Computed values

ClHSeTl2 in P21/m, No. 11 by r²SCAN+rVV10 → number of electrons in occupied 6s states per Tl atom 1.9, occupied Tl 6s band center relative to the valence band maximum -4.30 eV, number of electrons in occupied 6p states per Tl atom 0.9, number of electrons in occupied 1s states per H atom 0.6, occupied H 1s band center relative to the valence band maximum -4.88 eV, number of electrons in occupied 4p states per Se atom 4.4
La2RhN3 in Immm by r²SCAN → number of electrons in occupied 5d states per La atom 1.5, lanthanum 5d band centre (filled states only, Fermi level at zero) -2.19 eV, number of electrons in occupied 4f states per La atom 0.2, lanthanum 4f band centre (filled states only, Fermi level at zero) -1.38 eV, number of electrons in occupied 4d states per Rh atom 7.5, rhodium 4d band centre (filled states only, Fermi level at zero) -3.06 eV
Ba2O10PbSSi2 in Pnma, No. 62 by r²SCAN → number of electrons in occupied 3p states per Si atom 0.9, occupied Si 3p band center relative to the valence band maximum -4.62 eV, number of electrons in occupied 3p states per S atom 1.2, occupied S 3p band center relative to the valence band maximum -6.43 eV, number of electrons in occupied 2p states per O atom 5.1, occupied O 2p band center relative to the valence band maximum -2.86 eV
NiPt4Rh5 in P4/mmm, No. 123 by r²SCAN → number of electrons in occupied 3d states per Ni atom 8.7, nickel 3d band centre (filled states only, Fermi level at zero) -2.12 eV, number of electrons in occupied 4d states per Rh atom 8.2, rhodium 4d band centre (filled states only, Fermi level at zero) -2.84 eV, number of electrons in occupied 5d states per Pt atom 8.9, platinum 5d band centre (filled states only, Fermi level at zero) -3.85 eV
BaO3Pu in Pm-3m, No. 221 by r²SCAN+U → number of electrons in occupied 5p states per Ba atom 5.9, occupied Ba 5p band center relative to the valence band maximum -12.81 eV, number of electrons in occupied 6d states per Pu atom 1.5, occupied Pu 6d band center relative to the valence band maximum -3.77 eV, number of electrons in occupied 5f states per Pu atom 4.8, occupied Pu 5f band center relative to the valence band maximum -1.19 eV
C20H11Br2NO2 in P-1, No. 2 by r²SCAN+rVV10 → number of electrons in occupied 2p states per N atom 3.5, occupied N 2p band center relative to the valence band maximum -3.55 eV, number of electrons in occupied 4p states per Br atom 5.0, occupied Br 4p band center relative to the valence band maximum -2.95 eV
I2O6Se2Sr3 in C2, No. 5 by r²SCAN → number of electrons in occupied 4p states per Se atom 2.1, occupied Se 4p band center relative to the valence band maximum -5.09 eV, number of electrons in occupied 5p states per I atom 5.7, occupied I 5p band center relative to the valence band maximum -1.02 eV, number of electrons in occupied 2p states per O atom 5.0, occupied O 2p band center relative to the valence band maximum -2.87 eV
CrO7P2Ra in P-1, No. 2 by r²SCAN+U → number of electrons in occupied 3d states per Cr atom 4.4, occupied Cr 3d band center relative to the valence band maximum -1.24 eV, number of electrons in occupied 3p states per P atom 1.1, occupied P 3p band center relative to the valence band maximum -7.31 eV, number of electrons in occupied 2p states per O atom 5.1, occupied O 2p band center relative to the valence band maximum -4.95 eV
AlHf4N2S in P-6m2, No. 187 by r²SCAN → number of electrons in occupied 3p states per Al atom 2.2, aluminum 3p band centre (filled states only, Fermi level at zero) -2.87 eV, number of electrons in occupied 5d states per Hf atom 2.8, hafnium 5d band centre (filled states only, Fermi level at zero) -3.64 eV, number of electrons in occupied 2p states per N atom 4.0, nitrogen 2p band centre (filled states only, Fermi level at zero) -6.13 eV
Ag9InMg2 in P4/mmm, No. 123 by r²SCAN → number of electrons in occupied 4d states per Ag atom 9.9, silver 4d band centre (filled states only, Fermi level at zero) -5.07 eV, number of electrons in occupied 5s states per In atom 1.5, indium 5s band centre (filled states only, Fermi level at zero) -5.85 eV, number of electrons in occupied 5p states per In atom 2.7, indium 5p band centre (filled states only, Fermi level at zero) -3.21 eV
Ba4Ca3 in I4/mmm by r²SCAN → number of electrons in occupied 5p states per Ba atom 6.0, barium 5p band centre (filled states only, Fermi level at zero) -14.55 eV
GeLa4S2 in Cmcm, No. 63 by r²SCAN+rVV10 → number of electrons in occupied 4p states per Ge atom 3.0, germanium 4p band centre (filled states only, Fermi level at zero) -1.61 eV, number of electrons in occupied 3p states per S atom 4.4, sulfur 3p band centre (filled states only, Fermi level at zero) -4.53 eV
GeLa5Ni2 in I4/mcm, No. 140 by r²SCAN → number of electrons in occupied 5d states per La atom 2.3, lanthanum 5d band centre (filled states only, Fermi level at zero) -1.65 eV, number of electrons in occupied 4f states per La atom 0.2, lanthanum 4f band centre (filled states only, Fermi level at zero) -1.31 eV, number of electrons in occupied 3d states per Ni atom 8.8, nickel 3d band centre (filled states only, Fermi level at zero) -1.98 eV
C30H10Eu4O26 in P-1, No. 2 by r²SCAN+rVV10 → number of electrons in occupied 5d states per Eu atom 1.1, occupied Eu 5d band center relative to the valence band maximum -4.28 eV, number of electrons in occupied 4f states per Eu atom 6.2, occupied Eu 4f band center relative to the valence band maximum -1.14 eV, number of electrons in occupied 1s states per H atom 0.6, occupied H 1s band center relative to the valence band maximum -5.86 eV
rhombohedral CoLaO3 by r²SCAN+U → number of electrons in occupied 5d states per La atom 1.1, occupied La 5d band center relative to the valence band maximum -2.72 eV, number of electrons in occupied 4f states per La atom 0.2, occupied La 4f band center relative to the valence band maximum -1.80 eV, number of electrons in occupied 3d states per Co atom 7.0, occupied Co 3d band center relative to the valence band maximum -2.74 eV
RhSn4 in I41/acd, No. 142 by r²SCAN → number of electrons in occupied 4d states per Rh atom 8.5, rhodium 4d band centre (filled states only, Fermi level at zero) -2.74 eV, number of electrons in occupied 5s states per Sn atom 1.5, tin 5s band centre (filled states only, Fermi level at zero) -7.02 eV, number of electrons in occupied 5p states per Sn atom 2.4, tin 5p band centre (filled states only, Fermi level at zero) -3.33 eV